Calculated properties

optPBE-vdW run on trigonal Ag5Cu(11-20) surface (#164), t_film = 8.5 Å (remark: doubtful: it includes the strain energy of another functional's geometry) finished: surface energy σ = 0.99 J/m^2
r²SCAN+SOC run on tetragonal AuCu4(110) surface (#87), t_film = 8.3 Å (remark: doubtful: it includes the strain energy of another functional's geometry) finished: surface energy σ = 1.70 J/m^2 [lab value: Cu0.8Au0.2 (alloy): mean surface energy 1.16 J/m² (1123 K)]
N12 run on monoclinic CsBC2F8(010) surface (#11), t_film = 3.8 Å (remark: doubtful: it includes the strain energy of another functional's geometry) finished: surface energy σ = 0.05 J/m^2
r2SCAN meta-GGA run on rhombohedral IrCo2Ag(11-20) surface (#166), t_film = 4.0 Å finished: surface energy σ = 1.99 J/m^2
r2SCAN meta-GGA run on hexagonal MgSc2N(11-20) surface (#194), t_film = 4.8 Å finished: surface energy σ = 1.46 J/m^2
PET-OMat-S (machine-learned potential) run on Ba3Ga4Si2 (C2/m), (110) surface, 16.2 Å film finished: surface energy σ = 0.65 J/m^2
r2SCAN meta-GGA run on trigonal ordered LiNbSe1.5S0.5(11-20) surface (#156), t_film = 6.9 Å finished: surface energy σ = 1.28 J/m^2
DFT (PBEsol) run on trigonal Mo3MnAl2C2(11-20) surface (#156), t_film = 5.9 Å finished: surface energy σ = 2.77 J/m^2
SevenNet-l3i5 (machine-learned potential) run on monoclinic CoPt3Ni2(010) surface (#12), t_film = 8.0 Å finished: surface energy σ = 2.30 J/m^2
DFT-LDA run on tetragonal Sn4PSe3(100) surface (#139), t_film = 8.7 Å (remark: doubtful: it includes the strain energy of another functional's geometry) finished: surface energy σ = 0.38 J/m^2
HSE06 hybrid DFT run on cubic CrFeSi(110) surface (#216), t_film = 16.8 Å (remark: doubtful: it includes the strain energy of another functional's geometry) finished: surface energy σ = 3.12 J/m^2
rVV10 run on MgSn2As2 (R-3m), (11-20) surface, 8.1 Å film finished: surface energy σ = 0.61 J/m^2
MACE-MPA-0 (machine-learned potential) run on monoclinic Sc2NO(001) surface (#15), t_film = 11.1 Å finished: surface energy σ = 1.17 J/m^2
r2SCAN meta-GGA run on tetragonal Ga2GeTe(110) surface (#122), t_film = 8.4 Å finished: surface energy σ = 0.60 J/m^2
DFT (PBEsol) run on tetragonal VWGeSi3(110) surface (#99), t_film = 11.3 Å finished: surface energy σ = 2.33 J/m^2
HSE06 hybrid DFT run on tetragonal PdNi4Cu4(001) surface (#139), t_film = 3.5 Å (remark: doubtful: it includes the strain energy of another functional's geometry) finished: surface energy σ = 1.29 J/m^2
PET-OMAD-S (machine-learned potential) run on SrInClBr2 (P21/m), (010) surface, 14.1 Å film finished: surface energy σ = 0.20 J/m^2
HISS run on monoclinic Y3RhNi(010) surface (#11), t_film = 7.9 Å (remark: doubtful: it includes the strain energy of another functional's geometry) finished: surface energy σ = 1.15 J/m^2
PET-OMAD-S (machine-learned potential) run on MoNiSi (Pnma), (001) surface, 10.4 Å film finished: surface energy σ = 2.88 J/m^2
HSE06 hybrid DFT run on orthorhombic Pd3CuZn(010) surface (#63), t_film = 8.3 Å (remark: doubtful: it includes the strain energy of another functional's geometry) finished: surface energy σ = 1.45 J/m^2
vdW-DF-C09 run on hexagonal Cu3Al(10-10) surface (#194), t_film = 8.9 Å finished: surface energy σ = 1.96 J/m^2
DFT (PBEsol) run on trigonal ordered Sr0.5Ca0.5AuZn(11-20) surface (#164), t_film = 9.0 Å finished: surface energy σ = 0.85 J/m^2
PET-OMAD-S (machine-learned potential) run on tetragonal Ca3Ag2(100) surface (#127), t_film = 4.0 Å finished: surface energy σ = 0.66 J/m^2
PET-OMAD-S (machine-learned potential) run on Rb2CdSnTe4 (I-42m), (100) surface, 8.8 Å film finished: surface energy σ = 0.17 J/m^2
r2SCAN meta-GGA run on rhombohedral ordered Sn0.4Ge0.6Se0.2Te0.8(11-20) surface (#160), t_film = 6.5 Å (remark: doubtful: the cell's symmetry or starting geometry may have kept it from a lower structure) finished: surface energy σ = 0.35 J/m^2
MEAM (force field) run on Co5Pd (P4/mmm), (110) surface, 5.4 Å film finished: surface energy σ = 2.25 J/m^2
DFT (PBEsol) run on SnSi6C (Cm), (010) surface, 3.6 Å film finished: surface energy σ = 0.91 J/m^2
DFT (PBEsol) run on tetragonal PdNi4(110) surface (#139), t_film = 9.0 Å finished: surface energy σ = 2.29 J/m^2
r²SCAN+rVV10 run on tetragonal SnSe(100) surface (#87), t_film = 11.4 Å (remark: doubtful: it includes the strain energy of another functional's geometry) finished: surface energy σ = 0.14 J/m^2
optB88-vdW run on orthorhombic Ba2Si(001) surface (#62), t_film = 14.9 Å (remark: doubtful: it includes the strain energy of another functional's geometry) finished: surface energy σ = 0.51 J/m^2
HSE06 hybrid DFT run on scheelite-type BaMoO4(001) surface, t_film = 6.3 Å finished: surface energy σ = 0.34 J/m^2
r²SCAN+SOC run on monoclinic Hf3PTe3(010) surface (#11), t_film = 7.6 Å (remark: doubtful: it includes the strain energy of another functional's geometry) finished: surface energy σ = 0.96 J/m^2